Compound, Functional, Remark, Energy of the quartet relative to the doublet [kJ/mol]
gaseous Rh(NH2)F5, ωB97M-V//ωB97X-D3(BJ), spin-contaminated, 4.8